r2SCAN+rVV10 gives Pnma NiSi(001) on I41/amd HfSiO4(110) (remark: this method failed a lab check: work of separation) a work of separation of 1.14 J m⁻².
r2SCAN+rVV10 predicts that a film of δ-NbN (100) on AuBr (001) (remark: this method failed a lab check: work of separation) has a work of separation of 0.71 J m⁻².